Computed values

Crystal; Space group; System; Functional; Defect formation energy [eV]
InSbSeTe2; No. 8; Vac_Te^{0} (site 2 of 4), supercell size: 30 atoms, reference: pure elements; MACE-MPA-0+D3(BJ) (machine-learned potential); 1.1